DFT results

dipolar dissociation (DD) channel e⁻ + GeClI₃ → Cl⁻ + [GeI₃]⁺ + e⁻ (gas phase) by CCSD(T)//ωB97X-D3(BJ) (remark: not checked against measurements) → thermodynamic threshold energy at 0 K 7.53 eV
In₄Rh₂Zr₅ [Pbam], r2SCAN structure, axes c < a < b by PBEsol + Boltzmann transport with a constant mean free path (remark: not checked against measurements) → three-axis-averaged transverse orbital Δρ/ρ(0) at Bℓ = 100 T nm (ℓ the mean free path) 5.0 %, three-axis-averaged transverse orbital Δρ/ρ(0) at Bℓ = 1000 T nm (ℓ the mean free path) 130 %, three-axis-averaged longitudinal orbital magnetoresistance at Bλ = 100 T·nm 1.8 %, three-axis-averaged longitudinal orbital magnetoresistance at Bλ = 1000 T·nm 25 %
oxygen vacancy in amorphous indium–zinc oxide (In:Zn atomic ratio 5:1), Fermi level at the conduction band minimum, against ½O2 by HSE06 (remark: a learned potential made the glass; not checked against measurements) → standard deviation over samples of the lowest formation energy among all sites, charge +2 0.16 eV, standard deviation over samples of the lowest formation energy among all sites, charge 0 0.28 eV
180° DW on (112̄0) in wurtzite-type MgS, the armchair inversion boundary by GGA-PBEsol (remark: not checked against measurements) → domain wall energy 94.4 mJ/m², domain-wall sideways-motion barrier per unit area (entire wall advancing one step) 94.4 mJ/m², difference in polarization between the domains on either side of the wall 108.2 μC cm⁻²
isolated neutral V–Xe diatomic system, lowest electronic state found by scalar-relativistic r2SCAN → highest occupied orbital eigenvalue ε_H at 0.7 Å -3.95 eV, highest occupied orbital eigenvalue ε_H at 0.8 Å -3.82 eV, highest occupied orbital eigenvalue ε_H at 0.9 Å -4.04 eV, highest occupied orbital eigenvalue ε_H at 1 Å -4.58 eV, highest occupied orbital eigenvalue ε_H at 1.1 Å -4.38 eV, highest occupied orbital eigenvalue ε_H at 1.2 Å -4.13 eV
amorphous InGaZnO4, O atom (bonded to 3 In; 2.70 Å from the defect) at interstitial H (charge -1; as a hydroxyl; nearest metals Zn at 2.4 Å, Ga at 2.4 Å, Zn at 2.7 Å, In at 3.1 Å and In at 3.3 Å) by HSE06 on r2SCAN geometries (remark: such values missed their lab check; a learned potential made the glass; metals trap two of the electrons, and in HSE06 such forms are almost never as stable as charge +1; includes a lasting rearrangement of the glass) → nuclear quadrupole coupling constant C_Q of ¹⁷O 4.80 MHz
SiH3(NMe2) adsorbed on TiN(111), with a full layer of O in the places of the next N, coverage 1.08 per nm², intact by r2SCAN+rVV10 (remark: an idealized termination; a bond of the surface opens) → adsorption-induced deformation energy of the surface 1.35 eV, adsorbate deformation energy 0.21 eV, interaction energy of the deformed adsorbate and surface -2.53 eV, non-local van der Waals contribution to the adsorption energy -0.34 eV
3C-SiC crystal (F-43m) with 1.8×10²¹ gallium atoms per cubic centimeter incorporated on 3.7% of its carbon sites, periodic array of neutral dopants, at the undoped r2SCAN lattice, no spin-orbit coupling by TASK on r2SCAN geometries (remark: not checked against measurements; the valence band edge is ill-defined) → computed mean energy of the second-lowest minority-spin impurity band in the gap (above the valence band edge) 1.41 eV, computed bottom of the second-lowest minority-spin impurity band in the gap (above the valence band edge) 1.02 eV, computed top of the second-lowest minority-spin impurity band in the gap (above the valence band edge) 1.81 eV, filling of the second-lowest minority-spin impurity band in the gap 56 %, share on Ga of the second-lowest minority-spin impurity band in the gap 31 %, contribution of the neighbors of Ga to the second-lowest minority-spin impurity band in the gap 25 %
gas-phase reaction WOBr2 → WOBr + Br by a collision-limit estimate on ωB97M-V//PBE0-D3(BJ) with Lindemann falloff (remark: not checked against measurements; a ground state's spin is unsure) → decadic logarithm of the maximum rate coefficient in s⁻¹ at 300 °C in 100 Pa of N₂ -21.2
isolated neutral Ru–Te diatomic system, lowest electronic state found, relative to the separate atoms by scalar-relativistic r2SCAN (remark: not checked against measurements) → V(r = 1.4 Å) 45.94 eV, V(r = 1.5 Å) 28.46 eV, V(r = 1.6 Å) 17.10 eV, V(r = 1.8 Å) 4.854 eV, V(r = 2 Å) -0.658 eV, V(r = 2.2 Å) -2.763 eV
diarsenic triselenide [C2/m], Y at the As position, on the 4i site with 6 Se neighbours at a mean 2.68 Å by r2SCAN+rVV10 (remark: this charge state isn't settled) → Q_Bader(Y), q = -2 1.87 e
the reaction CCHCHCHCC* → CCHCHCHC* + C* on Ir(111) by r2SCAN+rVV10//rev-vdW-DF2 (remark: the same calculation in rev-vdW-DF2 missed its lab check) → activation energy from the adsorbed reactant 0.92 eV
bare Cu(111) surface, TaCl5 adsorbed on a full inhibitor layer of butanethiol (bound by BuSH → C4H9S* + ½ H2; 6.1 per nm²), less one molecule per cell,, 1.48 nm² cell by transition-state theory on r2SCAN+rVV10 (remark: not checked against measurements; with estimated vibrations) → Arrhenius activation energy of molecular desorption at 400 °C 0.61 eV, log10 of the prefactor of molecular desorption in s⁻¹ at 400 °C 16.7, log10 of the first-order rate constant for molecular desorption in s⁻¹ at 250 °C 10.8, log10 of the first-order rate constant for molecular desorption in s⁻¹ at 400 °C 12.1, log10 of the first-order rate constant for molecular desorption in s⁻¹ at 550 °C 12.9
amorphous oxide with a metal composition of In:Ga:Zn = 4:1:1, Ga atom (bonded to 4 O; 2.85 Å from the defect) at an O vacancy holding one H (charge -1; as H on metal; the missing O was bonded to 1 In and 2 Ga; nearest metals Zn at 1.7 Å, In at 1.8 Å, In at 2.3 Å, In at 2.4 Å and Ga at 3.5 Å) by HSE06 on r2SCAN geometries (remark: such values missed their lab check; a learned potential made the glass; metals trap two of the electrons, and in HSE06 such forms are almost never as stable as charge +1) → ⁷¹Ga C_Q 19.6 MHz
gas-phase electron-impact dissociative ionization BH₃(PH₃) + e⁻ → PH₃⁺ + BH₃ + 2e⁻ by ωB97M-V//ωB97X-D3(BJ) (remark: not checked against measurements) → thermodynamic threshold energy at 0 K 10.75 eV
cleavage of the Sc–O bond by aqueous HF₂⁻ in the Sc(OH)F(H₂O)-OSc(OH)₂(H₂O) cluster model of Sc₂O₃, 3 further explicit waters, etchant at 1 mol/L, a path on which the metal first binds the new group by PBE0-D3(BJ)/SMD//B3LYP-D4 (remark: this method missed its lab check; includes the metal's uptake of water; the metal may hold too few waters; forms with a further bridge, which can be much lower, were left out) → Gibbs free energy of association of the separated reactants into the reactant complex at 25 °C -43.2 kJ mol⁻¹, Gibbs free energy change at 25 °C from the separated reactants to transition state 1 (Sc-F bond-forming step) -35.2 kJ mol⁻¹, relative free energy ΔG of IM1 at 25 °C (bond still intact, new ligand other than water at the metal centre, separated reactants taken as zero) -97.1 kJ mol⁻¹, relative free energy of TS2 at 25 °C (Sc-F bond formation, separated reactants taken as zero) -66.2 kJ mol⁻¹, second-intermediate free energy referenced to the free reactants (bond not yet broken, entering group other than water bonded to the metal, 25 °C) -118.1 kJ mol⁻¹, ΔG(TS3, Sc–O cleavage) vs. separated reactants at 25 °C -72.8 kJ mol⁻¹
SiGe cluster model Ge(SiH₃)(OH)₂-H undergoing Ge-H oxidation by aqueous HO₂⁻, 3 further explicit waters, etchant at 1 mol/L, one-step oxidation by ωB97M-V/C-PCM//B3LYP-D4 (remark: this method missed its lab check) → Gibbs free energy of association of the separated reactants into the reactant complex at 25 °C 10.0 kJ mol⁻¹, G(product complex) − G(separated reactants) at 25 °C -374.8 kJ mol⁻¹
gas-phase formation of TaClF₄ and SiH₂ClF from TaF₅ and SiH₂Cl₂ via ligand exchange by transition-state theory with Eckart tunneling on PW6B95-D3(BJ)//ωB97X-D3(BJ) (remark: not checked against measurements) → base-10 logarithm of the limiting high-pressure rate constant k_∞ in cm³ molecule⁻¹ s⁻¹ at 100 °C -19.2, base-10 logarithm of the limiting high-pressure rate constant k_∞ in cm³ molecule⁻¹ s⁻¹ at 200 °C -18.2, base-10 logarithm of the limiting high-pressure rate constant k_∞ in cm³ molecule⁻¹ s⁻¹ at 300 °C -17.6, base-10 logarithm of the limiting high-pressure rate constant k_∞ in cm³ molecule⁻¹ s⁻¹ at 400 °C -17.1
cyclo-CCH₂CH₂CH(O)CHCH₂CH₂CH adsorption structure on Rh(111) by RPBE//rev-vdW-DF2 (remark: the same calculation in rev-vdW-DF2 missed its lab check) → formation energy E_f with respect to gaseous H₂O, CH₄ and H₂ 10.63 eV
bixbyite diindium trioxide [Ia3̄], Fe at an interstitial site, charge +2, 4 unpaired electrons by HSE06 (remark: rough, as an atom is too loosely held to be harmonic; rough, as it relaxed to another structure than r2SCAN's; that move may be an artifact of one k-point) → Fe self-force constant along the softest principal axis 9.7 eV/Å², on-site force constant of Fe along the intermediate principal axis 9.7 eV/Å², on-site force constant of Fe along the stiffest direction 10.0 eV/Å²
the reaction Rh(CH2CHCH2)(CO)* → Rh(CH2CHCH2)* + CO* on Al/Rh-terminated RhAl(110) by optB88-vdW//rev-vdW-DF2 (remark: this method puts whole depositions too far uphill) → reaction energy with each species adsorbed separately 0.35 eV
fluorinated rutile SnO2(110), with 9.3 F per nm², reaction SnCl* + 3 F* → Sn vacancy + SnF3Cl(g) at a top Sn atom (originally bonded to 5 O and 1 F), 1.29 nm² cell by HSE06-D3(BJ)//r2SCAN+rVV10 (remark: not checked against measurements; sensitive to the slab's thickness) → energy required for desorption of the etch product 5.62 eV
pristine Co(0001), C atom (bonded to O and Mo, and to 3 Co of the surface; one of 2 alike) of intact adsorbed Mo(CO)6, coverage 1.19 per nm² by r2SCAN ΔSCF on r2SCAN+rVV10 geometries (remark: not checked against measurements; at best metastable, as a reacted form is lower) → chemical shift ΔE_b of the C 1s photoelectron line after adding the work function of the surface without adsorbates, taking C attached to O and Mo in gas-phase Mo hexacarbonyl as zero -3.26 eV, initial-state part of the C 1s shift (relative to C bonded to O and Mo in gaseous hexacarbonylmolybdenum, after adding the adsorbate-free surface's work function) 0.01 eV, final-state (screening) part of the C 1s shift (relative to C bonded to O and Mo in gaseous hexacarbonylmolybdenum, after adding the adsorbate-free surface's work function) -3.27 eV
a Ge dangling bond (backed by two Ge and one O) near the interface of Al2O3 on Ge(001), 0.3 Å into the Ge from interface 2, the lower (001) face of Ge against Al2O3, total charge 0, reaction: Ge• + H2 → Ge-H + H by RPBE (remark: one path at one site in one model; the released atom ends up bonded, not free; an end point may not be fully relaxed; more than one step, with one saddle converged; the path dips below its start; not checked against measurements) → energy barrier from the initial state to the transition state 0.98 eV
aqueous cleavage of the Si-N bond of SiF3-NHSiH3 (a cluster model of silicon nitride) by acetic acid, 3 further explicit waters, etchant at 1 mol/L, associative path by PBE0-D3(BJ)/SMD//B3LYP-D4 (remark: this method missed its lab check) → Gibbs free energy of association of the separated reactants into the reactant complex at 25 °C 22.5 kJ mol⁻¹, ΔG(INT1, adduct) at 25 °C relative to separated reactants 12.4 kJ mol⁻¹, second-intermediate free energy referenced to the free reactants (adduct, 25 °C) 15.5 kJ mol⁻¹, Gibbs free energy of the third intermediate (adduct) relative to the separated reactants at 25 °C -10.5 kJ mol⁻¹, free energy ΔG at 25 °C of transition state 4 (formation of the Si-O bond) relative to the free reactants 18.1 kJ mol⁻¹, G(INT4, adduct) − G(separated reactants) at 25 °C 0.9 kJ mol⁻¹
amorphous ternary oxide containing indium and gallium in a mole ratio of 1 to 1, O atom (neighbours Ga at 1.87 Å (which has 4 O), In at 2.19 Å (5 O), In at 2.26 Å (4 O), In at 2.65 Å (6 O); 3.09 Å from the defect) at an O vacancy (charge +1; the missing O was bonded to 2 In and 1 Ga; nearest metals Ga at 1.7 Å, In at 1.9 Å, In at 2.7 Å, Ga at 3.1 Å and Ga at 3.3 Å) by HSE06 on r2SCAN geometries (remark: not checked against measurements; a learned potential made the glass; this form is never the stable one in HSE06) → isotropic ¹⁷O hyperfine constant a_iso -64.1 MHz, smallest-magnitude principal value of the ¹⁷O hyperfine tensor -46.2 MHz, intermediate-magnitude principal value of the ¹⁷O hyperfine tensor -46.4 MHz, principal ¹⁷O HFCC (largest in magnitude) -99.6 MHz
amorphous SiO₂ with 4.1 OH/nm², reaction O-H* + SiH3Cl → O-SiH3* + HCl, 1.45 nm² cell by optB88-vdW//r2SCAN+rVV10 (remark: r2SCAN+rVV10 missed its lab check on barriers; one patch of a glass that a learned potential made; the adsorbed and transition states count from slightly different forms of the surface; the reference surface relaxed to a lower form; the slab has a lower form) → activation barrier from the adsorbed state 1.08 eV
hydrogenated amorphous silicon nitride (SiN:H) with 20% H (modelled as Si44N62H26), reaction Si-H + HBr → Si-Br + H2 of one molecule with one Si-H bond, at one 1.47 Å bond picked as typical, with the attacked Si bonded to 1 H and 3 N, and the leaving H to 1 Si by rev-vdW-DF2 on r2SCAN+rVV10 geometries (remark: not checked against measurements; the glass is a bond-switching model) → E(pre-reaction complex) − E(empty glass) − E(free molecule) 0.57 eV
gas-phase reaction AsH2(OH) → AsH2 + OH by r2SCAN-D4//PBE0-D3(BJ) (remark: not checked against measurements) → bond dissociation enthalpy, ΔH_298 309.1 kJ mol⁻¹
clean (010) face of orthorhombic NiSi (Pnma, shortest axis b), C atom (bonded to H and 2 C, and to Ni of the surface) of intact adsorbed thiophene, coverage 0.89 per nm² by r2SCAN on r2SCAN+rVV10 geometries (remark: the thin slab distorts; the surface is metastable, as it has a lower form) → initial-state Bader charge of C (no core hole) -0.12 e, Bader charge on core-ionised C, counting the hole's positive charge -1.19 e, ΔN_Bader of the adsorbate (core-hole state minus ground state, overestimates charge transfer) 0.83
monoclinic hafnium(IV) oxide [P2₁/c], Mn at the Hf position, charge -2, spin 5/2, about C1 symmetry, nucleus: Mn with 7 O at 2.09 to 2.44 Å, part of the defect and with the most spin by DD-PBE0 on HSE06 geometries → N↑ − N↓ in the atom's Voronoi cell 4.649 electrons
the aqueous half-reaction [Fe(CN)3(H2O)3] + e⁻ ⇌ [Fe(CN)3(H2O)3]⁻, ligand, in any protonation state: cyanide by ωB97M-V/SMD//B3LYP-D4 with no outer waters and a literature proton hydration energy (remark: this method missed its lab check; the method's mean absolute error on like measurements is 0.49 V; a species may have a lower form) → standard potential E° vs. SHE 0.89 V